Simulation summary

crystal; symmetry; case; functional; remark; result
LaCl3(s); P63/m; etch reaction LaCl3(s) + C2H6(g) → LaCl2(C2H5)(g) + HCl(g); rev-vdW-DF2//r2SCAN+rVV10; only r2SCAN+rVV10 has a lab check's verdict; overall reaction energy per atom removed 5.71 eV
Co substituting for Si at the Σ9 (221)[1-10] symmetric tilt grain boundary in fluorite CoSi2; -; 2.36 solute atoms per nm²; r2SCAN + Landauer transport; "this method missed its lab check on pure metals' clean boundaries; a lower, rearranged form isn't counted; what a magnetic solute adds depends strongly on the functional; the functionals differ on the solute's moment; may not be converged"; "RA of the spin-up channel alone 6.03 fΩ m²; RA_↓ 6.37 fΩ m²"